Simulation summary

r²SCAN predicts that orthorhombic MoNi (Pmma) has a heat of formation of 0.02 eV per atom.
r²SCAN gives orthorhombic RhCu3 (Cmmm) a heat of formation of 0.03 eV per atom.
LDA gives orthorhombic In3GaN2As2 (Amm2) a heat of formation of -0.04 eV per atom.
r2SCAN+SOC predicts that WC-type ZrTe has a heat of formation of -1.04 eV per atom.
HSE06+D3(BJ) gives monoclinic Hf4AsPTe4 (C2/m) a heat of formation of -1.16 eV per atom.
PET-OMat-S (machine-learned potential) predicts that monoclinic GaSc2BP4 (Pm) has a heat of formation of -0.55 eV per atom.
PBEsol predicts that trigonal BaIrPdO6 (P312) has a heat of formation of -1.17 eV per atom.
AM05 gives monoclinic RaTe2 (C2/c) a heat of formation of -1.10 eV per atom.
PBEsol predicts that CaCd2As2 (P-3m1) has a heat of formation of -0.59 eV per atom.
HSE06 gives cubic ZrAgGa (F-43m) (remark: doubtful: it includes the strain energy of another functional's geometry) a heat of formation of -0.14 eV per atom.
r²SCAN gives Ba3SrGa4Si4 (P-6m2) a heat of formation of -0.55 eV per atom.
PBEsol gives monoclinic Rb2KTlBr4 (P2/m) a heat of formation of -1.61 eV per atom.
PET-MAD-S 1.6 (machine-learned potential) predicts that In3AlAs3Bi (R3m) has a heat of formation of -0.28 eV per atom.
HSE06 gives monoclinic Au2Al2SeS3 (Cm) a heat of formation of -0.69 eV per atom.
rSCAN gives tetragonal TiGeAs (P4/nmm) a heat of formation of -0.60 eV per atom.
HSE06 predicts that cubic Cu6Zn2N (Fm-3m) has a heat of formation of 0.19 eV per atom.